DFT results

At the PBE0-D3(BJ) level, gaseous NbF4(NEtMe) shows a shortest center-to-ligand Nb-F distance of 1.863 Å, a maximum centre–ligand Nb–F bond distance of 1.885 Å, a coordination bond length Nb-N, central atom to ligand of 1.907 Å, a central Nb atomic charge from intrinsic atomic orbitals of 2.02 e and a central-atom Nb charge from Bader charge analysis of 2.95 e.